Compound, Symmetry, Case, Functional, Isotropic part of the surface stress tensor (positive for tension) [N/m]
La3CrWO6S3, P63/m, "(11-20) surface, ending in half a plane of La over S", r2SCAN, 0.6
SrZn2Ge2, I4/mmm, "(101) surface, ending in half a plane of Sr over Zn", r2SCAN, 0.9
Ti2NbSi6(0 0 1) surface, #21, "outermost layer TiSi2, subsurface NbSi2", r2SCAN, 3.6
Ba2Bi3(1 0 1) surface, #71, "outermost layer a half-occupied layer of Bi, subsurface Ba", r2SCAN+rVV10, 0.6
PrMn2Si2(1 0 3) surface, #139, "outermost layer Mn, subsurface Si", r2SCAN, 0.6
L12 MnPt3(1 1 0) surface, -, "outermost layer a half-occupied layer of MnPt, subsurface 2 Pt", r2SCAN, 2.1
Ca3Ge2As4(1 0 0) surface, #14, "outermost layer Ca (out of CaGe), subsurface a half-occupied layer of As, As, Ge (out of CaGe) and 2 Ca", r2SCAN, 0.0
Y5Mg24, I-43m, "(100) surface, ending in 2 Mg over 2 Y", r2SCAN, 0.4
zinc-blende ZnS(1 0 0) surface, #216, "outermost layer a half-occupied layer of Zn, subsurface S", r2SCAN, -0.4
Ba2Au3(0 2 1) surface, #63, "outermost layer BaAu, subsurface Au", r2SCAN, 0.1
Cu2As, P4/nmm, "(101) surface, ending in Cu over Cu and As", r2SCAN, -1.5
C15 PuRh2(1 1 0) surface, -, "outermost layer a half-occupied layer of Rh, subsurface PuRh, Rh, PuRh, Rh, PuRh, Rh and PuRh", r2SCAN, 1.1
RbCON4H(0 1 1) surface, #2, "outermost layer N, subsurface N and N", r2SCAN, -0.3
alpha-Ti2Se(0 1 0) surface, -, "outermost layer Ti, subsurface TiSe", r2SCAN, 1.3
BiAsSe, Pnma, "(101) surface, ending in Se over Bi", r2SCAN+rVV10, 0.6
PbSe3, P21/m, "(100) surface, ending in Se over Se and Pb", r2SCAN+rVV10, -0.2
Y2GaTe(0 1 0) surface, #63, "outermost layer Te, subsurface Y", r2SCAN+rVV10, 1.5
PbTi2O5, Pmmn, "(010) surface, ending in O over Ti, O and PbO", r2SCAN, 2.6
BaCrN3(1 0 -1) surface, #11, "outermost layer N, subsurface Ba", r2SCAN, 0.7
BaCa2V2O8(0001) surface, #148, "outermost layer Ca, subsurface 3 O", r2SCAN, -0.9
VPd2(1 1 0) surface, #71, "outermost layer VPd2, subsurface VPd2", r2SCAN, 1.0
scheelite CaWO4(0 0 1) surface, -, "outermost layer 2 O, subsurface CaW", r2SCAN, 1.1
FeNb3S6, P6322, "(0001) surface, ending in half a plane of Fe over 3 S", r2SCAN, -0.3
Mg2Si(1 1 0) surface, #225, "outermost layer a half-occupied layer of Mg2Si, subsurface Mg2Si", r2SCAN, 0.4